Q: What does WC give for ZrTiGe2O8 [I-4] (remark: doubtful: it includes the strain energy of another functional's geometry)?
A: The energy of mixing from ZrGeO4 and TiGeO4 in the I41/a structure is 15.17 meV/atom.